Calculated properties

BeGeN2 [Pmc2_1, orthorhombic], partner: Ag(111) / r²SCAN+rVV10 / adhesion energy per unit area on Ag(111) calculated with r2SCAN+rVV10: 0.89 J m⁻² / wetting ratio with the silver (111) surface calculated using r2SCAN with the rVV10 van der Waals correction: 0.38 / Ag(111) interface energy σ_int from r2SCAN+rVV10: 1.75 J m⁻²
orthorhombic BeSiN2, partner: Ag(111) / r²SCAN+rVV10 / adhesion energy per unit area on Ag(111) calculated with r2SCAN+rVV10: 1.70 J m⁻²